Calculated properties

Crystal	Case	Functional	Result
first transition state in the aqueous cleavage of the Ge-Ge bond of Ge(OH)3-GeH3 (a cluster model of germanium) by HF2⁻ with NH4⁺	3 further explicit waters, etchant at 1 mol/L, its parts already together, associative path; at this point: Ge-F forms and H transfer	ωB97M-V/SMD//B3LYP-D4	Wiberg bond index of the Ge–Ge bond to the leaving group 0.91; IAO-derived charge of the germanium center 1.35 e; intrinsic atomic orbital (IAO) charge of the departing germanium 0.27 e; Wiberg bond index of the forming Ge–F bond 0.09
transition state in the aqueous oxidation of the Ge-Ge bond of Ge(OH)3-GeH3 (a cluster model of germanium) by ClO⁻	3 further explicit waters, etchant at 1 mol/L, one-step oxidation; at this point: 2 Ge-O bonds form, Ge-Ge breaks and O-Cl breaks	ωB97M-V/SMD//B3LYP-D4	Wiberg bond index of the Ge–Ge bond to the leaving group 0.66; IAO-derived charge of the germanium center 1.42 e; intrinsic atomic orbital (IAO) charge of the departing germanium 0.26 e; Wiberg bond index of the forming Ge–O bond 0.51